Simulation summary

[HSE06 (relaxed in HSE06)] interstitial H in amorphous InGaZnO4 of low density (4.75 g/cm³), 168-atom sample no. 7 (remark: a learned potential made the glass; the activation energy is too high, to judge by measurements): macroscopic migration barrier, highest saddle on the easiest long-range path minus deepest-site energy, q = +1 = 1.39 eV
[DFT (r2SCAN)] O-vacancy defect in amorphous In2O3, sample #6, 180 atoms (remark: a learned potential made the glass; not checked against measurements; corrected for the glass's own relaxation): macroscopic migration barrier, highest saddle on the easiest long-range path minus deepest-site energy, q = +2 = 1.16 eV
[hybrid DFT (HSE06)] an O vacancy in amorphous In-Ga-Zn oxide (In:Ga:Zn = 4:1:1), 174-atom sample no. 5 (remark: a learned potential made the glass; not checked against measurements; a lower path may be missing): macroscopic migration barrier, highest saddle on the easiest long-range path minus deepest-site energy, q = +2 = 1.48 eV
[hybrid DFT (HSE06)] H interstitial in amorphous In-W-Zn-O (In:W:Zn = 3:1:2), sample #2, 155 atoms (remark: a learned potential made the glass; the activation energy is too high, to judge by measurements on In-Ga-Zn oxides): macroscopic migration barrier, highest saddle on the easiest long-range path minus deepest-site energy, q = +1 = 1.13 eV
[DFT (r2SCAN)] H at an interstitial site in amorphous In-Ge oxide (In:Ge = 5:1 at. ratio), sample #6, 155 atoms (remark: a learned potential made the glass; the activation energy is too high, to judge by measurements on In-Ga-Zn oxides): macroscopic migration barrier, highest saddle on the easiest long-range path minus deepest-site energy, q = +1 = 1.14 eV
[HISS] H at an interstitial site in amorphous In-Si oxide (In:Si = 14:1 at. ratio), sample mean (remark: a learned potential made the glass; the activation energy is too high, to judge by measurements on In-Ga-Zn oxides): macroscopic migration barrier, highest saddle on the easiest long-range path minus deepest-site energy, q = +1 = 1.40 eV
[DFT (r2SCAN)] interstitial H in amorphous In-Hf-Zn oxide (In:Hf:Zn = 3:1:2), 145-atom sample no. 6 (remark: a learned potential made the glass; the activation energy is too high, to judge by measurements on In-Ga-Zn oxides; corrected for the glass's own relaxation): macroscopic migration barrier, highest saddle on the easiest long-range path minus deepest-site energy, q = +1 = 1.69 eV
[hybrid DFT (HSE06)] interstitial H in amorphous In-Sn oxide (In:Sn = 5:1), 155-atom sample no. 1 (remark: a learned potential made the glass; the activation energy is too high, to judge by measurements on In-Ga-Zn oxides): macroscopic migration barrier, highest saddle on the easiest long-range path minus deepest-site energy, q = +1 = 1.39 eV
[HSE06 (relaxed in HSE06)] H at an interstitial site in amorphous Ga-Zn oxide (Ga:Zn = 1:1 at. ratio), sample #5, 162 atoms (remark: a learned potential made the glass; the activation energy is too high, to judge by measurements): macroscopic migration barrier, highest saddle on the easiest long-range path minus deepest-site energy, q = +1 = 1.03 eV
[DD-PBE0] H interstitial in amorphous In-Ga-Zn-O (In:Ga:Zn = 10:1:1), sample #7, 177 atoms (remark: a learned potential made the glass; the activation energy is too high, to judge by measurements): macroscopic migration barrier, highest saddle on the easiest long-range path minus deepest-site energy, q = +1 = 1.26 eV